Relaxed structures from a DFT study of Ni on Ga's site at the perfect screw dislocation in GaAs (F-43m)

They can include metastable forms and reference structures, such as a clean host or a free molecule. Learned potentials proposed many of the starting structures, and made any amorphous part.

The defect in the dipole's cell (As288Ga287Ni, charge +1), relaxed in r2SCAN:
576
Lattice="21.2493 -19.6576 2.0034 20.655 19.6576 -2.0062 0 0 16.0337" pbc="T T T"
Ga 30.112 10.223 -0.965
As 13.841 9.347 -0.755
As 27.779 9.461 -0.753
Ga 13.836 6.891 -0.681
As 25.471 6.179 -0.564
Ga 16.152 10.184 -0.605
Ga 23.125 10.261 -0.569
As 16.15 12.644 -0.573
Ga 25.43 13.558 -0.591
As 18.51 6.127 -0.51
Ga 20.822 6.966 -0.491
As 20.81 9.422 -0.535
As 23.114 12.718 -0.508
Ga 18.462 13.478 -0.479
Ga 18.54 3.673 -0.363
As 18.438 15.931 -0.328
Ga 20.737 16.785 -0.296
Ga 40.723 0.403 0.028
As 20.655 19.234 -0.025
Ga 5.785 0.483 0.116
Ga 30.087 0.553 0.3
As 25.711 -3.654 0.378
Ga 14.122 -2.957 0.386
As 5.685 2.923 0.389
Ga 28.027 -2.807 0.467
Ga 35.922 3.56 0.469
Ga 8.001 3.698 0.623
As 11.853 -3.885 0.698
As 33.632 2.574 0.69
As 8.008 6.165 0.734
As 30.409 -6.93 0.826
Ga 11.812 -6.301 0.779
Ga 31.299 6.938 0.915
As 10.335 9.409 0.975
As 31.297 9.4 0.989
As 9.462 -6.977 1.125
Ga 10.328 6.945 1.059
Ga 32.714 -6.119 1.177
As 28.949 6.25 1.221
Ga 12.664 10.187 1.197
As 32.697 -3.623 1.258
As 12.725 2.784 1.33
Ga 28.961 3.829 1.303
Ga 26.618 10.278 1.294
As 15.016 6.093 1.368
Ga 24.306 6.997 1.447
As 17.322 9.384 1.415
As 24.298 9.454 1.419
As 26.616 12.74 1.365
Ga 14.963 13.496 1.394
Ga 7.039 -2.77 1.532
Ga 35.006 -2.821 1.509
Ga 15.028 3.633 1.518
As 21.993 6.157 1.521
Ga 17.329 6.926 1.47
Ga 19.636 10.219 1.47
As 19.624 12.674 1.52
Ga 21.934 13.515 1.52
As 4.737 -3.64 1.587
As 26.673 2.905 1.576
As 10.71 -0.569 1.665
As 19.713 2.853 1.677
Ga 22.017 3.701 1.662
As 21.897 15.968 1.681
As 34.882 -0.322 1.781
Ga 12.944 0.368 1.92
Ga 26.652 0.437 1.884
As 17.507 -0.451 2.023
As 24.374 -0.395 1.969
Ga 2.278 0.44 2.008
Ga 19.8 0.405 1.967
Ga 37.231 0.393 2.033
As 6.953 -0.334 2.1
As 20.001 -16.806 2.304
Ga 22.305 -15.951 2.314
As 22.204 -3.69 2.284
Ga 17.573 -2.904 2.276
Ga 24.508 -2.836 2.319
As 19.923 -6.991 2.444
Ga 22.235 -6.145 2.445
As 15.271 -3.752 2.407
As 37.176 2.829 2.413
Ga 4.531 3.732 2.411
As 22.283 -13.498 2.45
Ga 17.612 -12.764 2.504
Ga 24.595 -12.66 2.521
As 24.594 -10.201 2.548
Ga 19.929 -9.451 2.497
Ga 15.281 -6.208 2.545
As 15.291 -13.617 2.612
As 17.614 -10.299 2.551
As 26.914 -6.901 2.601
As 29.274 -3.621 2.602
Ga 10.61 -2.916 2.618
Ga 26.907 -9.357 2.678
As 9.173 3.013 2.725
Ga 32.489 3.63 2.748
Ga 12.968 -9.482 2.768
As 12.971 -7.031 2.78
Ga 29.244 -6.091 2.776
Ga 30.052 0.612 2.905
As 32.48 6.098 2.855
Ga 30.116 10.242 3.044
Ga 9.071 0.607 3.072
As 11.521 6.112 3.131
As 33.913 -7.013 3.178
Ga 8.29 -6.104 3.192
Ga 11.521 3.643 3.229
Ga 31.575 -2.898 3.336
As 30.136 3.013 3.262
Ga 13.838 6.922 3.328
Ga 27.786 7.01 3.278
As 13.828 9.386 3.253
As 27.785 9.464 3.272
As 8.313 -3.632 3.366
As 25.472 6.186 3.445
Ga 16.143 10.209 3.392
Ga 23.122 10.253 3.439
As 16.131 12.675 3.417
Ga 25.425 13.548 3.41
As 36.198 -3.684 3.516
As 18.503 6.116 3.496
Ga 20.816 6.958 3.515
As 20.807 9.415 3.473
As 23.111 12.71 3.498
Ga 18.45 13.49 3.527
As 16.217 2.812 3.582
Ga 18.528 3.658 3.646
Ga 25.494 3.731 3.563
Ga 38.516 -2.892 3.686
Ga 3.542 -2.833 3.651
As 23.19 2.888 3.683
As 18.419 15.946 3.679
Ga 20.723 16.794 3.716
As 27.932 -0.331 3.877
As 3.381 -0.394 3.996
As 20.974 -0.421 3.99
As 38.463 -0.446 3.969
Ga 16.265 0.372 3.967
Ga 23.255 0.44 3.956
Ga 33.933 0.409 4.01
Ga 40.752 0.41 4.009
As 20.635 19.243 4.003
As 13.937 -0.482 4.071
Ga 5.649 0.439 4.081
As 23.477 -16.77 4.293
Ga 18.829 -15.985 4.338
As 18.742 -3.725 4.293
Ga 21.043 -2.871 4.26
As 31.703 -0.557 4.289
Ga 18.764 -6.18 4.443
As 25.699 -3.636 4.385
Ga 14.079 -2.928 4.393
Ga 28.002 -2.767 4.441
As 5.706 2.907 4.399
As 18.805 -13.534 4.486
As 25.76 -13.472 4.531
Ga 21.117 -12.692 4.463
As 21.107 -10.236 4.503
Ga 23.422 -9.396 4.536
As 16.456 -7.022 4.534
As 23.414 -6.938 4.474
Ga 35.982 3.641 4.478
Ga 16.459 -9.478 4.572
Ga 25.729 -6.096 4.561
Ga 14.143 -12.765 4.657
Ga 28.074 -12.652 4.7
As 14.148 -10.312 4.723
As 28.075 -10.2 4.704
As 11.745 -3.665 4.683
As 33.677 2.801 4.672
Ga 7.994 3.833 4.684
As 30.411 -6.965 4.842
Ga 11.761 -6.15 4.78
As 7.985 6.255 4.757
Ga 30.401 -9.42 4.93
Ga 31.285 6.937 4.919
As 10.336 9.413 4.987
As 31.291 9.398 4.994
As 9.453 -6.95 5.14
Ga 10.33 6.955 5.067
Ga 32.761 -6.29 5.184
As 28.964 6.164 5.243
Ga 12.662 10.184 5.242
As 32.806 -3.875 5.257
Ga 28.958 3.7 5.35
Ga 26.606 10.288 5.3
As 12.718 2.735 5.368
As 15.009 6.077 5.371
As 17.316 9.387 5.411
As 24.293 9.448 5.428
As 26.6 12.74 5.377
Ga 14.976 13.452 5.433
Ga 7.057 -2.812 5.507
Ga 15.025 3.61 5.534
As 21.988 6.157 5.528
Ga 17.323 6.923 5.473
Ga 24.3 6.991 5.457
Ga 19.634 10.22 5.474
As 19.622 12.679 5.522
Ga 21.936 13.521 5.525
As 4.742 -3.656 5.589
Ga 35.071 -2.937 5.565
As 26.645 2.923 5.586
Ga 9.033 0.554 5.68
As 19.712 2.852 5.681
Ga 22.015 3.703 5.665
As 21.902 15.978 5.683
As 35.141 -0.49 5.912
Ga 19.787 0.402 5.941
Ga 26.746 0.483 5.852
As 17.504 -0.459 5.968
As 6.823 -0.391 6.034
As 24.442 -0.379 5.98
Ga 37.382 0.382 6.034
Ga 12.849 0.328 6.135
Ga 2.275 0.44 6.057
As 20.007 -16.802 6.306
Ga 22.31 -15.955 6.317
As 22.213 -3.679 6.301
Ga 17.564 -2.909 6.27
Ga 24.517 -2.823 6.336
As 15.265 -3.76 6.387
As 37.197 2.816 6.407
Ga 4.528 3.729 6.394
As 22.287 -13.501 6.457
Ga 17.632 -12.729 6.515
Ga 24.598 -12.661 6.53
Ga 19.94 -9.435 6.509
As 19.931 -6.978 6.459
Ga 15.279 -6.216 6.539
Ga 22.242 -6.136 6.457
As 15.32 -13.561 6.628
As 17.627 -10.273 6.565
As 24.589 -10.207 6.556
As 26.9 -6.927 6.603
As 29.225 -3.652 6.577
Ga 12.963 -9.484 6.743
Ga 26.907 -9.385 6.68
As 12.962 -7.028 6.727
As 9.165 2.869 6.658
Ga 29.22 -6.11 6.773
Ga 10.609 -3.017 6.83
Ga 32.435 3.649 6.8
As 31.653 -0.585 6.884
As 32.463 6.111 6.867
Ga 31.563 -3.012 7.141
As 10.694 -0.591 7.087
As 11.504 6.101 7.136
Ga 30.11 10.23 7.054
Ga 8.27 -6.111 7.214
Ga 11.475 3.638 7.206
As 33.911 -7.022 7.251
As 30.123 2.881 7.336
Ga 13.835 6.889 7.335
Ga 27.775 7.021 7.253
As 13.839 9.343 7.261
As 27.778 9.466 7.265
As 8.271 -3.653 7.406
Ga 16.151 10.179 7.408
Ga 23.125 10.26 7.447
As 16.147 12.635 7.439
Ga 25.43 13.556 7.426
As 18.509 6.129 7.503
As 25.469 6.182 7.453
Ga 20.822 6.965 7.525
As 20.809 9.422 7.48
As 23.112 12.718 7.507
Ga 18.455 13.477 7.54
As 36.213 -3.753 7.578
As 16.241 2.818 7.598
Ga 25.485 3.728 7.599
Ga 38.51 -2.906 7.715
Ga 3.553 -2.825 7.654
As 23.179 2.889 7.691
Ga 18.54 3.674 7.652
As 18.428 15.932 7.693
Ga 20.727 16.785 7.726
Ga 33.803 0.332 7.845
Ga 23.23 0.439 7.936
As 38.451 -0.46 8.032
As 3.469 -0.382 8.019
As 20.936 -0.417 7.987
As 27.783 -0.392 7.951
Ga 16.43 0.381 7.97
As 20.629 19.233 8.014
As 14.188 -0.504 8.058
Ga 40.729 0.404 8.051
Ga 5.778 0.48 8.139
As 23.471 -16.766 8.307
Ga 18.838 -15.986 8.349
As 18.726 -3.718 8.3
Ga 21.027 -2.867 8.266
Ga 29.989 0.563 8.285
As 25.7 -3.656 8.396
Ga 14.124 -2.955 8.403
As 5.681 2.921 8.409
As 18.811 -13.534 8.492
As 25.762 -13.472 8.543
Ga 21.12 -12.694 8.47
As 21.11 -10.239 8.511
Ga 23.422 -9.401 8.546
As 16.443 -7.012 8.545
As 23.412 -6.946 8.484
Ga 18.755 -6.174 8.452
Ga 28.014 -2.813 8.478
Ga 35.979 3.607 8.463
Ga 16.45 -9.47 8.583
Ga 25.725 -6.11 8.568
As 33.672 2.731 8.633
Ga 7.998 3.694 8.642
Ga 14.134 -12.744 8.668
Ga 28.069 -12.632 8.744
As 14.129 -10.282 8.732
As 28.074 -10.183 8.729
As 11.854 -3.883 8.714
As 30.401 -6.949 8.845
Ga 11.814 -6.299 8.797
As 8.004 6.161 8.752
Ga 30.406 -9.412 8.942
Ga 31.291 6.952 8.937
As 10.33 9.399 8.995
As 31.296 9.409 9.01
As 9.462 -6.972 9.142
Ga 10.325 6.938 9.078
Ga 32.709 -6.152 9.198
As 28.943 6.255 9.238
Ga 12.66 10.171 9.218
As 32.698 -3.671 9.28
As 12.724 2.784 9.347
Ga 28.952 3.835 9.311
Ga 26.619 10.278 9.313
As 15.015 6.091 9.385
As 17.321 9.382 9.432
As 24.297 9.454 9.436
As 26.616 12.739 9.383
Ga 14.972 13.442 9.431
Ga 7.039 -2.772 9.55
Ga 15.028 3.632 9.536
As 21.993 6.157 9.538
Ga 17.33 6.924 9.486
Ga 24.306 6.998 9.466
Ga 19.635 10.217 9.486
As 19.622 12.672 9.536
Ga 21.933 13.514 9.537
As 4.736 -3.641 9.604
Ga 35.028 -2.927 9.572
As 26.665 2.906 9.592
As 10.71 -0.57 9.681
As 19.712 2.854 9.694
Ga 22.016 3.701 9.681
As 21.895 15.967 9.698
As 34.895 -0.489 9.909
Ga 12.944 0.368 9.937
Ga 26.607 0.439 9.903
As 17.507 -0.45 10.041
As 24.341 -0.396 9.992
Ga 2.26 0.437 10.039
Ga 19.8 0.406 9.986
Ga 37.209 0.37 10.031
As 6.953 -0.336 10.119
As 20.005 -16.805 10.321
Ga 22.307 -15.951 10.332
As 22.199 -3.69 10.303
Ga 17.573 -2.903 10.294
Ga 24.501 -2.836 10.337
As 15.272 -3.751 10.425
As 37.164 2.81 10.421
Ga 4.527 3.728 10.431
As 22.283 -13.498 10.468
Ga 17.626 -12.744 10.518
Ga 24.594 -12.662 10.538
Ga 19.935 -9.444 10.515
As 19.924 -6.987 10.463
Ga 22.234 -6.143 10.463
As 15.311 -13.586 10.621
As 17.621 -10.285 10.568
As 24.591 -10.204 10.566
As 26.907 -6.907 10.617
Ga 15.282 -6.206 10.563
As 29.263 -3.633 10.612
Ga 10.611 -2.917 10.635
Ga 26.904 -9.362 10.694
As 9.172 3.012 10.742
Ga 12.97 -9.479 10.787
As 12.972 -7.029 10.798
Ga 29.236 -6.1 10.79
Ga 32.482 3.621 10.772
Ga 30.028 0.605 10.884
As 32.483 6.088 10.867
Ga 9.072 0.606 11.088
As 11.52 6.108 11.15
Ga 30.119 10.233 11.071
As 33.911 -7.035 11.202
Ga 8.292 -6.108 11.213
Ga 11.521 3.64 11.248
Ga 31.565 -2.929 11.34
As 30.131 3.004 11.263
Ga 13.838 6.918 11.347
Ga 27.788 7.007 11.299
As 13.829 9.38 11.274
As 27.786 9.462 11.292
As 8.314 -3.635 11.384
Ga 16.148 10.192 11.419
Ga 25.426 13.547 11.427
As 18.503 6.115 11.514
As 25.472 6.186 11.465
Ga 20.816 6.958 11.532
As 20.807 9.414 11.489
Ga 23.122 10.252 11.456
As 16.14 12.65 11.452
As 23.112 12.708 11.514
Ga 18.453 13.483 11.547
As 36.211 -3.763 11.558
As 16.218 2.811 11.6
Ga 25.494 3.732 11.582
Ga 38.503 -2.907 11.716
Ga 3.541 -2.835 11.668
As 23.19 2.889 11.704
Ga 18.528 3.659 11.664
As 18.421 15.938 11.7
Ga 20.722 16.789 11.735
As 27.915 -0.331 11.876
As 38.378 -0.462 12.016
As 3.38 -0.396 12.015
As 20.968 -0.42 12.014
Ga 16.265 0.372 11.985
Ga 23.248 0.44 11.984
As 20.626 19.238 12.019
As 13.937 -0.483 12.089
Ga 33.892 0.327 12.076
Ga 5.649 0.438 12.098
Ga 40.693 0.398 12.052
As 23.47 -16.772 12.315
As 18.741 -3.725 12.312
Ga 21.041 -2.871 12.28
As 31.654 -0.588 12.26
Ga 18.818 -16 12.356
As 25.698 -3.636 12.4
Ga 14.078 -2.929 12.411
As 5.705 2.906 12.417
As 18.8 -13.543 12.501
As 25.756 -13.475 12.55
Ga 21.112 -12.697 12.481
As 21.106 -10.24 12.521
As 23.414 -6.939 12.492
Ga 18.764 -6.181 12.462
Ga 28 -2.761 12.452
Ga 35.975 3.619 12.491
Ga 16.459 -9.479 12.59
Ga 23.42 -9.398 12.554
As 16.455 -7.023 12.552
Ga 25.729 -6.095 12.578
Ga 14.148 -12.769 12.672
Ga 28.07 -12.656 12.718
As 14.148 -10.316 12.741
As 28.071 -10.204 12.721
As 11.745 -3.666 12.701
As 33.68 2.748 12.672
Ga 7.994 3.832 12.701
Ga 11.761 -6.153 12.799
As 7.985 6.255 12.775
Ga 30.395 -9.428 12.948
As 30.402 -6.974 12.856
Ga 31.301 6.9 12.948
As 10.336 9.414 13.004
As 31.298 9.372 13.019
Ga 10.331 6.955 13.085
As 9.455 -6.957 13.163
Ga 32.749 -6.308 13.203
As 32.786 -3.895 13.271
As 28.97 6.151 13.261
Ga 12.662 10.185 13.26
Ga 26.606 10.287 13.319
As 12.718 2.734 13.386
Ga 28.967 3.685 13.367
As 15.011 6.075 13.39
As 17.321 9.38 13.438
As 24.293 9.448 13.446
As 26.6 12.739 13.395
Ga 7.059 -2.814 13.523
As 21.988 6.157 13.546
Ga 17.325 6.919 13.495
Ga 24.3 6.991 13.476
Ga 19.637 10.217 13.493
As 19.628 12.675 13.54
Ga 14.975 13.45 13.457
Ga 21.94 13.519 13.542
As 4.744 -3.657 13.604
Ga 35.054 -2.985 13.572
As 26.65 2.917 13.603
Ga 15.026 3.609 13.552
Ga 9.037 0.554 13.695
As 19.712 2.852 13.7
Ga 22.016 3.704 13.684
As 21.909 15.975 13.698
Ga 26.767 0.478 13.874
As 17.502 -0.46 13.989
As 6.829 -0.392 14.048
As 24.455 -0.379 14.003
Ga 19.784 0.402 13.963
As 34.989 -0.573 14.064
Ga 2.269 0.439 14.071
Ga 37.264 0.352 14.113
Ga 12.848 0.328 14.153
As 19.987 -16.811 14.33
Ga 22.297 -15.963 14.338
As 22.215 -3.68 14.319
Ga 17.562 -2.91 14.288
As 15.263 -3.763 14.405
Ga 24.52 -2.822 14.353
As 37.157 2.793 14.443
Ga 4.527 3.731 14.411
As 22.282 -13.506 14.476
Ga 17.627 -12.739 14.53
Ga 24.595 -12.661 14.548
Ga 19.937 -9.439 14.526
As 19.93 -6.981 14.476
Ga 22.242 -6.137 14.475
As 15.315 -13.579 14.643
As 17.624 -10.281 14.582
As 24.592 -10.203 14.573
As 26.913 -6.912 14.619
Ga 15.278 -6.219 14.558
As 29.249 -3.613 14.588
Ga 26.912 -9.375 14.697
As 12.961 -7.035 14.746
As 9.167 2.868 14.675
Ga 12.963 -9.493 14.762
Ga 29.238 -6.082 14.787
Ga 10.609 -3.018 14.847
As 31.826 -0.486 14.846
Ga 32.462 3.545 14.832
As 32.481 6.043 14.899
Ga 31.593 -2.926 15.147
As 10.694 -0.592 15.104
Ga 8.27 -6.113 15.232
Ga 11.476 3.64 15.222
As 11.506 6.103 15.152
As 33.909 -7.018 15.27
Ga 27.779 7.013 15.271
As 8.271 -3.654 15.424
As 30.127 2.863 15.36
As 36.208 -3.75 15.6
As 16.241 2.817 15.615
Ga 25.491 3.724 15.616
Ga 38.508 -2.909 15.733
Ga 3.558 -2.826 15.668
As 23.183 2.888 15.708
Ni 33.794 0.337 15.858
As 3.479 -0.381 16.025
As 20.943 -0.417 16.006
As 27.856 -0.389 15.961
Ga 16.428 0.38 15.988
Ga 23.241 0.438 15.956
As 14.187 -0.505 16.075
As 38.442 -0.465 16.058
As 23.468 -16.768 16.324
As 18.726 -3.72 16.317
Ga 21.028 -2.868 16.282
Ga 18.811 -16.004 16.372
As 18.798 -13.55 16.51
Ga 21.11 -12.702 16.488
As 21.106 -10.246 16.528
As 23.415 -6.947 16.501
Ga 18.753 -6.178 16.469
As 25.763 -13.47 16.56
Ga 16.447 -9.479 16.6
Ga 23.42 -9.403 16.563
As 16.441 -7.019 16.562
Ga 25.731 -6.108 16.585
Ga 14.131 -12.764 16.687
As 28.079 -10.175 16.746
Ga 28.071 -12.627 16.76
As 14.127 -10.297 16.751
Ga 30.411 -9.399 16.957
